First-principles data

baddeleyite (ZrO2), Cl substitutional on O next to a Nb substitutional on Zr (ClO–NbZr), charge 0, spin 1, on the O site with 3 Zr at a mean 2.09 Å, about C1 symmetry, nucleus: O with 3 Zr at 2.14 to 2.29 Å and 1 Nb at 2.23 Å, 2.23 Å from the atom with the most spin
functional: DD-PBE0 on HSE06 geometries
isotropic ¹⁷O HFCC: 0.93 MHz
anisotropic ¹⁷O hyperfine coupling constant b (A∥ = a + 2b): 1.69 MHz
oxygen-17 quadrupole coupling constant (QCC): -1.59 MHz
spin density integrated over the atom's Voronoi cell: 0.054 electrons

monoclinic HfO2 (P21/c), W on Hf's site next to a vacancy of O, charge -2, spin 1, on the O site with 3 Hf at a mean 2.08 Å, about C1 symmetry, nucleus: O with 2 Hf at 2.03 to 2.14 Å and 1 W at 2.06 Å, 2.06 Å from the atom with the most spin
functional: PBEsol on HSE06 geometries
remark: the ground state is unsure
isotropic ¹⁷O HFCC: 1.18 MHz
anisotropic ¹⁷O hyperfine coupling constant b (A∥ = a + 2b): 3.24 MHz
oxygen-17 quadrupole coupling constant (QCC): -2.09 MHz
spin density integrated over the atom's Voronoi cell: 0.126 electrons

α-Al2O3, La substitutional on Al next to an Y substitutional on Al (LaAl–YAl), charge +1, spin 1/2, about C1 symmetry, nucleus: O with 4 Al at 1.82 to 1.98 Å, 2.76 Å from the atom with the most spin
functional: hybrid DFT (HSE06)
isotropic ¹⁷O HFCC: -3.25 MHz
anisotropic ¹⁷O hyperfine coupling constant b (A∥ = a + 2b): -3.69 MHz
oxygen-17 quadrupole coupling constant (QCC): 2.32 MHz
asymmetry of the EFG tensor: 0.42
spin density integrated over the atom's Voronoi cell: 0.019 electrons
PAW-sphere s spin population of the atom: 0.001 electrons